{"formula": "Zn cluster with 2 atoms on Ta(110)", "case": "minimum-energy configuration found, non-reacted with the surface", "xc": "r2SCAN+rVV10", "remark": "this method missed its lab check", "−E_form per atom of the adsorbed cluster, relative to isolated adatoms (positive = stable) [eV]": 0.04, "single-atom removal energy, referenced to an isolated adatom on the surface [eV]": 0.07, "energy per atom above the bulk-metal reference [eV]": -0.32, "E_b = (E_slab + n E_atom − E_cluster/slab)/n [eV]": 2.01}